At the DFT-r2SCAN level, neutral V$_{In}$ (10-fold site) in trigonal Zr$_{2}$In$_{9}$ (space group P-3) (33-atom host supercell) shows a DOS within ~0.4 eV of E$_{F}$ of 0.385 states/eV per atom.
At the DFT-PBEsol level, neutral Al$_{i}$ in hexagonal BaCu$_{2}$Al$_{3}$ (space group P6/mmm) (36-atom host supercell) (remark: doubtful: a label or description may not fit the structure that was computed) shows a DOS within ~0.4 eV of E$_{F}$ of 0.354 states/eV per atom.
At the HISS level, Ta substituting for Nb in NbW2Mo (space group Fm-3m) (25% Ta) shows a DOS within ~0.4 eV of E$_{F}$ of 0.340 states/eV per atom.
According to DFT-HSE06, orthorhombic Zr$_{7}$NbNi (space group Fmm2) has a DOS within ~0.4 eV of E$_{F}$ of 1.059 states/eV per atom.
At the DFT-r2SCAN level, In$_{Nb}$ (site 1 of 2) in monoclinic Nb$_{6}$C$_{5}$ (1-in-18 replacement) shows a DOS within ~0.4 eV of E$_{F}$ of 0.316 states/eV per atom.
At the SCAN+rVV10 level, Cd substituting for Al in TaCo2Al (space group Fm-3m) (1 in 8) shows a DOS within ~0.4 eV of E$_{F}$ of 0.249 states/eV per atom, a total spin magnetic moment of the cell of 15 Bohr magnetons and a largest on-site spin moment of 1.122 Bohr magnetons.
According to MS0, neutral Al$_{Hf}$ in tetragonal HfNi$_{4}$Al$_{3}$ (space group P4/mmm) (32-atom host supercell) has a DOS within ~0.4 eV of E$_{F}$ of 0.488 states/eV per atom.
At the r2SCAN+SOC level, In substituting for Ir in Mo3Ir (space group Pm-3n) (1 in 8) shows a DOS within ~0.4 eV of E$_{F}$ of 0.974 states/eV per atom.